Simulation summary

Formula, Functional, Remark, Thermochemical threshold at 0 K [eV]
Br atom elimination from GeBr2I upon gas-phase electron capture to leave the GeBrI⁻ anion, PBE0-D3(BJ)//ωB97X-D3(BJ), not checked against measurements, -0.08
the gas-phase dissociative electron attachment e⁻ + Al(vinyl)3 → Al(vinyl)2⁻ + C2H3, r²SCAN-D4//ωB97X-D3(BJ), not checked against measurements, 2.68
the gas-phase dissociative electron attachment e⁻ + Y(EtCp)2 → Y(EtCp)⁻ + EtCp, B2GP-PLYP-D3(BJ)//ωB97X-D3(BJ), not checked against measurements; spin-contaminated, 3.95
gas-phase dissociative ionization e⁻ + Al(iPr)Cl2 → AlCl2 + iPr⁺ + 2 e⁻, r²SCAN-D4//ωB97X-D3(BJ), not checked against measurements, 10.21